First-principles data

formula; case; functional; remark; result
otherwise chlorine-covered, 2×1-reconstructed (001) surface of silicon; reaction GeH3SiH3(g) → GeH2SiH3* + H* (dissociative adsorption) at the two atoms of one dimer (bare Si and bare Si), in-plane supercell area of 2.36 nm²; transition-state theory on rev-vdW-DF2//r2SCAN+rVV10; r2SCAN+rVV10 missed its lab check on barriers; "log10 reaction rate (s⁻¹ per free site, from the gas, 1 Torr, 400 °C) 4.4; log10 reaction rate (s⁻¹ per free site, from the gas, 1 Torr, 600 °C) 3.8; log10 reaction rate (s⁻¹ per free site, from the gas, 1 Torr, 800 °C) 3.4; log10 reaction rate (s⁻¹ per free site, from the gas, 1 Torr, 1000 °C) 3.2; lg(k/s⁻¹) for passage over the barrier from the adsorbed state at 400 °C 10.0; lg(k/s⁻¹) for passage over the barrier from the adsorbed state at 600 °C 10.5"
α-cristobalite SiO₂(101) slab with 4.9 single Si–OH groups per square nanometer of surface; "reaction O-GaEt(OH)* + H2O → O-Ga(OH)2* + C2H6 (co-reactant's ligand exchange; following O-H* + GaEt3 → O-GaEt2* + C2H6 and then O-GaEt2* + H2O → O-GaEt(OH)* + C2H6; the grafted Ga is bonded to one O and one OH of the surface), in-plane supercell area of 1.63 nm²"; transition-state theory on HSE06-D3(BJ)//r2SCAN+rVV10; "r2SCAN+rVV10 missed its lab check on barriers; a higher saddle may lie on the way"; "log10 reaction rate (s⁻¹ per free site, from the gas, 1 Torr, 200 °C) -7.5; log10 reaction rate (s⁻¹ per free site, from the gas, 1 Torr, 300 °C) -5.8; log10 reaction rate (s⁻¹ per free site, from the gas, 1 Torr, 400 °C) -4.5; lg(k/s⁻¹) for passage over the barrier from the adsorbed state at 100 °C -11.2; lg(k/s⁻¹) for passage over the barrier from the adsorbed state at 200 °C -5.9; lg(k/s⁻¹) for passage over the barrier from the adsorbed state at 300 °C -2.5"
Ge(111) with a full layer of H, one on each top Ge atom; etch step (*Ge)3Ge(OCH3) + HF(g) → (*Ge)2GeF(OCH3) + *GeH (HF breaking the Ge-Ge back bond), surface area of 1.25 nm² per cell; transition-state theory on rev-vdW-DF2//r2SCAN+rVV10; r2SCAN+rVV10 missed its lab check on barriers; "log10 of the rate per empty site in s⁻¹ for gas-phase reactant at 1 Torr crossing the barrier at 25 °C -21.4; log10 of the rate per empty site in s⁻¹ for gas-phase reactant at 1 Torr crossing the barrier at 250 °C -10.9; log10 of the rate per empty site in s⁻¹ for gas-phase reactant at 1 Torr crossing the barrier at 600 °C -5.2; lg(k/s⁻¹) at 25 °C, reactant already adsorbed -20.3; lg(k/s⁻¹) at 250 °C, reactant already adsorbed -6.2; lg(k/s⁻¹) at 600 °C, reactant already adsorbed 1.4"